First-principles data

C$_8$H$_6$FKO$_3$ [P2$_1$/c] was studied in r2SCAN+rVV10, where its average Bader volume of K equals 19.9 Å3, its average Bader volume of H equals 6.2 Å3, its average Bader volume of C equals 9.4 Å3, its average Bader volume of O equals 16.7 Å3 and its average Bader volume of F equals 15.2 Å3.
As$_2$BaMnRh [I-4m2] was studied in r2SCAN, where its ħω_p equals 2.27 eV, its rms band velocity at the Fermi level equals 3.12 ×10⁵ m/s, its product of electrical resistivity ρ and carrier mean free path λ equals 30.8 ×10⁻¹⁶ Ω m², its minimum plasma frequency equals 1.81 eV, its ω$_p$,max equals 2.47 eV and its ρλ product along the best axis equals 25.9 ×10⁻¹⁶ Ω m².
AuHfNbZr [P4mm] was studied in r2SCAN, where its volume-normalized absorption cross section of a small nanosphere in water (400–700 nm) equals 17 μm²/μm³ and its volume-normalized absorption cross section of a small nanosphere in water (700–1350 nm) equals 5.0 μm²/μm³.
Within r2SCAN+rVV10, C10H8N2O4S [P-1] is found to have a calculated VBM–CBM gap of 2.25 eV.
Within r2SCAN, In$_3$La$_{12}$Zr [P4/mmm] (remark: metallic, and in good metals electrons carry most of the heat) is found to have a Pugh's ductility index (B/G) of 1.81, a longitudinal acoustic velocity of 3.05 km/s, a transverse elastic wave velocity v$_t$ of 1.72 km/s, an average sound speed v$_{avg}$ of 1.91 km/s, a Debye temperature T$_D$ of 178 K and a glass limit of κ$_{lat}$ of 0.35 W/(m K).
Within r2SCAN, TiW$_4$Zr [F-43m] is found to have a real relative permittivity (n² − k²) at 633 nm of 7.6 and an imaginary permittivity ε″ at 633 nm of 35.
Ni$_5$P$_3$Sr [Cmcm] was studied in r2SCAN, where its volume-normalized absorption cross section of a small nanosphere in water (400–700 nm) equals 23 μm²/μm³ and its volume-normalized absorption cross section of a small nanosphere in water (700–1350 nm) equals 5.8 μm²/μm³.
Within r2SCAN + SOC, AgBi$_2$O$_6$V [R3] is found to have a spin splitting ΔE$_{VB}$ of 50 meV and a conduction-electron spin splitting of 190 meV.
CeLi$_3$Sc$_2$Te$_6$ [C2/m] was studied in r2SCAN+rVV10 shifted to the HSE06 gap, where its RI (λ = 589 nm, ⊥ ab plane) equals 2.90, its principal refractive index at 589 nm (19° from b) equals 3.16 and its real part of the refractive index at 589 nm with the electric field 19° off the a axis equals 3.17.
MoPt4Cu [C2/m] was studied in r2SCAN, where its cell volume per atom equals 14.7 Å³ per atom.
Y2Cu6Ga [P-3m1] was studied in r2SCAN, where its reflectance at 450 nm equals 53 %, its reflectance at 550 nm equals 66 %, its reflectance at 633 nm equals 73 % and its reflectance at 650 nm equals 74 %.
C$_2$Hf$_4$InSn [P-6m2] was studied in r2SCAN, where its ε$_2$^inter(0.5 eV) equals 31, its ε$_2$^inter(0.75 eV) equals 25, its ε$_2$^inter(1 eV) equals 28, its ε$_2$^inter(1.25 eV) equals 29, its ε$_2$^inter(1.5 eV) equals 23 and its ε$_2$^inter(2 eV) equals 15.
Ca$_2$RhZn$_2$ [Immm] was studied in r2SCAN, where its V$_{zz}$(Ca) equals -1.60 ×10²¹ V/m², its EFG asymmetry parameter η at the Ca site equals 0.90, its magnitude of the Ca quadrupole coupling constant equals 1.58 MHz, its highest NQR transition frequency for Ca equals 0.309 MHz, its V$_{zz}$(Rh) equals -3.39 ×10²¹ V/m² and its EFG asymmetry parameter η at the Rh site equals 0.88.
Within r2SCAN, Co$_3$GaMo$_2$ [P6$_3$/mmc] is found to have an average Bader volume of Mo of 15.1 Å3, an average Bader volume of Co of 11.4 Å3 and an average Bader volume of Ga of 12.3 Å3.
Within r2SCAN, CoTa$_5$ [Cmmm] is found to have a lightness in the CIE L*a*b* color space of 80, an a* (CIELAB colour) of 1, a b* of 2 and a CIE 1976 a,b chroma of 2.
Within r2SCAN+U, As$_2$BaO$_8$V [P2$_1$/c] is found to have a calculated VBM–CBM gap of 2.51 eV.
Within r2SCAN, CuNi$_5$Si$_3$ [P6$_3$/mcm] is found to have a ρλ along the worst axis of 11.5 ×10⁻¹⁶ Ω m².
Ho$_2$K$_3$Se$_6$Y [C2/m] was studied in HSE06 (remark: 4f levels left out), where its calculated lowest direct bandgap equals 3.29 eV.
RhY$_8$Zn$_2$ [C2/m] was studied in r2SCAN, where its yttrium 4d occupation number per atom equals 2.2, its Y 4d-band center vs. E$_F$ (occupied states) equals -1.42 eV, its rhodium 4d occupation number per atom equals 8.4, its Rh 4d-band center vs. E$_F$ (occupied states) equals -2.74 eV, its zinc 3d occupation number per atom equals 9.9 and its Zn 3d-band center vs. E$_F$ (occupied states) equals -7.27 eV.
Within HSE06, Se$_2$Y [P2$_1$/c] is found to have a calculated lowest direct bandgap of 1.61 eV and a bandgap calculated with spin–orbit coupling (SOC) of 0.53 eV.
Within r2SCAN+rVV10, C$_{17}$H$_{14}$Cl$_2$O$_3$ [P-1] is found to have a m$_e$* along a of 3.9 m_0.
Within r2SCAN shifted to the HSE06 gap, CdF$_6$K$_2$Zn [Fm-3m] is found to have a static index of refraction (electronic only) of 1.47, an ε$_∞$ of 2.16, an optical constant n at 589 nm of 1.48, a ν$_d$ of 82, a direct absorption edge (α = 1 μm⁻¹) of 7.44 eV and a calculated optical absorption onset relative to E$_g$ of 1.84 eV.
Within r2SCAN, AuCaZn$_2$ [Cmcm] is found to have an elastic stiffness C11 of 113 GPa, an elastic stiffness C12 of 49.0 GPa, an elastic stiffness C13 of 67.6 GPa, an elastic stiffness C22 of 113 GPa, an elastic stiffness C23 of 50.5 GPa and an elastic stiffness C33 of 81.2 GPa.
Within r2SCAN, AuPtRhZr [Pmmm] is found to have a ρλ along the worst axis of 69.8 ×10⁻¹⁶ Ω m².